Simulation summary

[r²SCAN] Rh₂V₅Ta (P-4m2), -2% biaxial strain parallel to (001): volume = 13.7 Å³/atom